Crystal, Case, Functional, Remark, Ru-O distance in the transition state (breaking bond) [Å], Magnitude of the transition state's imaginary frequency (rigid slab) [cm-1], Net Bader charge on the adsorbate in the transition state [e], Zero-point correction to the forward barrier [eV]
Ru(acac)2(CO)2* → Ru(acac)(CO)2* + acac* on Ru(10-15) with 5.9 Si nm⁻² preadsorbed, "1.69 nm² cell, acac: acetylacetonate", rev-vdW-DF2, DFT didn't follow the whole path, 2.16, 70, -1.01, -0.03